LaYSnSe in R3m by PBEsol -> ρ × λ (directional average) 34.80 10⁻¹⁶ Ω m², ρλ perpendicular to the c-axis 29.72 10⁻¹⁶ Ω m², out-of-plane (c-axis) ρλ product 52.83 10⁻¹⁶ Ω m², VRH Poisson's ratio 0.329, longitudinal acoustic velocity (polycrystalline average) 3.889 km/s, transverse sound velocity vt of the polycrystalline aggregate 1.962 km/s
NaHf2N3 in P-3m1, -0.5% equibiaxial strain in (0001) by HSE06 -> calculated Eg^dir 3.761 eV, strain-induced change in total energy 0.995 meV/atom, direction-averaged in-plane stress σip (positive for tension) -2.550 GPa